{"formula": "Ge3 Ni4 Si1", "sg": "Pm, monoclinic", "case": "uniaxial strain ∥ [100]: +0.5%", "xc": "SevenNet-0 (machine-learned potential)", "strain energy Es [meV atom⁻¹]": 0.052, "σ_uniaxial (tensile > 0) [GPa]": 0.246}
{"formula": "B1 Ga1 N2", "sg": "P3m1, trigonal", "case": "-0.8% biaxial strain parallel to (0001)", "xc": "r²SCAN", "strain energy Es [meV atom⁻¹]": 2.132, "mean in-plane normal stress in the tension-positive convention [GPa]": -4.504}
{"formula": "Al4 As3 Sb1", "sg": "R3m, rhombohedral", "case": "under biaxial strain of +2% in the (0001) plane, other dimensions fixed", "xc": "PET-OMAD-S (machine-learned potential)", "strain energy Es [meV atom⁻¹]": 8.677, "mean in-plane normal stress in the tension-positive convention [GPa]": 2.728}
{"formula": "Ga3 In1 P4", "sg": "Cm, monoclinic", "case": "+2.4% biaxial strain parallel to (100)", "xc": "PET-MAD-S 1.6 (machine-learned potential)", "strain energy Es [meV atom⁻¹]": 12.27, "mean in-plane normal stress in the tension-positive convention [GPa]": 3.718}
{"formula": "NaLiFe2P2", "sg": "P4mm", "case": "+1% biaxial strain in the (001) plane", "xc": "PET-MAD-S 1.6 (machine-learned potential)", "strain energy Es [meV atom⁻¹]": 1.537, "mean in-plane normal stress in the tension-positive convention [GPa]": 1.649}
{"formula": "Ge1 O4 Ti1", "sg": "P-3m1, trigonal", "case": "uniaxial strain ∥ [11-20]: +2.25%", "xc": "rigid-ion Morse (force field)", "strain energy Es [meV atom⁻¹]": 2.826, "σ_uniaxial (tensile > 0) [GPa]": 1.828}
{"formula": "BST 50/50 (BaSrTi2O6)", "sg": "P4mm, tetragonal", "case": "uniaxial strain ∥ [100]: +2.4%", "xc": "GGA-PBE", "strain energy Es [meV atom⁻¹]": 4.469, "σ_uniaxial (tensile > 0) [GPa]": 4.631}
{"formula": "h-boron nitride", "case": "uniaxial strain ∥ [11-20]: -3%", "xc": "rev-vdW-DF2", "strain energy Es [meV atom⁻¹]": 22.30, "σ_uniaxial (tensile > 0) [GPa]": -26.96}
{"formula": "Ge1 O8 Ti3", "sg": "R3m, rhombohedral", "case": "+2.4% biaxial strain parallel to (0001)", "xc": "PET-OMAD-S (machine-learned potential)", "strain energy Es [meV atom⁻¹]": 9.771, "mean in-plane normal stress in the tension-positive convention [GPa]": 2.854}
{"formula": "Li1 Na1 O6 Ta2", "sg": "R3, rhombohedral", "case": "uniaxial strain ∥ [0001]: -1.5%", "xc": "GGA-PBE", "strain energy Es [meV atom⁻¹]": 1.688, "σ_uniaxial (tensile > 0) [GPa]": -2.883}
{"formula": "Ge1 Si1 Sn2", "sg": "P-4m2, tetragonal", "case": "under biaxial strain of -1.5% in the (001) plane, other dimensions fixed", "xc": "PBE+D3", "strain energy Es [meV atom⁻¹]": 4.825, "mean in-plane normal stress in the tension-positive convention [GPa]": -1.838}
{"formula": "As1 Ga6 P5", "sg": "P3m1, trigonal", "case": "under biaxial strain of +2% in the (0001) plane, other dimensions fixed", "xc": "GGA-PBE", "strain energy Es [meV atom⁻¹]": 9.494, "mean in-plane normal stress in the tension-positive convention [GPa]": 3.421}